First-principles data

Crystal & Space group & Case & Functional & Bader charge of Pd (in the lowest state) [e] & Magnetic moment of Pd (in the lowest state) [μB] & Relaxation volume (in the lowest state) [Å³] & Shortest Pd-Si distance (in the lowest state) [Å] & Shortest Pd-W distance (in the lowest state) [Å] \\
\hline
WSi2 & I4/mmm & Pd migration by the interstitial mechanism & DFT-r2SCAN & -2.50 & 0 & 25.1 & 2.16 & 2.66 \\